Calculated properties

compound & symmetry & theory & modulus of rigidity (Hill average) [GPa] & Young's modulus E in the Hill approximation [GPa] & Voigt-Reuss-Hill Poisson ratio ν_VRH & polycrystalline longitudinal elastic wave velocity vl [km s⁻¹] & S-wave velocity of the polycrystalline material [km s⁻¹] & elastic Debye temperature θD [K] \\
\hline
orthorhombic SrCaAuAg & #38 & PET-OMAD-S (machine-learned potential) & 19.76 & 50.62 & 0.281 & 3.128 & 1.726 & 190.7 \\